| Compound | System | Functional | Remark | log10 θ_mol,eq (fractional, non-reactive) at 250 °C |
|---|---|---|---|---|
| amorphous SiO2 with 4.1×10¹⁴ OH/cm² | Mo(C6H6)2 adsorbed on a full inhibitor layer of acetic acid (bound by AcOH + OH* → C2H3O2* + H2O; 3.4 per nm²), surface cell area 1.45 nm², p = 10 Pa | transition-state theory on r2SCAN+rVV10 | not checked against measurements; a structure isn't fully relaxed; one patch of a glass that a learned potential made; the slab has a lower form; with estimated vibrations | -6.6 |